First-principles data

[r2SCAN] AuNa4Cl3 (#221): mean lattice thermal conductivity at 300 K = 1.887 W/(m K), mean lattice thermal conductivity at 300 K with a single isotope of each element = 1.890 W/(m K)
[PBEsol] zinc-blende ZnS (F-43m): mean lattice thermal conductivity at 300 K = 40.63 W/(m K), mean lattice thermal conductivity at 300 K with a single isotope of each element = 47.44 W/(m K) [experiment: thermal conductivity = 0.27 W/(cm K) (cubic, 300 K)]
[PET-MAD-S 1.6 (machine-learned potential)] NaLiNb2O4 (P-3m1), 1 + 1 superlattice: mean lattice thermal conductivity at 300 K = 15.39 W/(m K), lattice thermal conductivity across the c axis at 300 K = 20.69 W/(m K), lattice thermal conductivity along the c axis at 300 K = 4.800 W/(m K), mean lattice thermal conductivity at 300 K with a single isotope of each element = 15.45 W/(m K)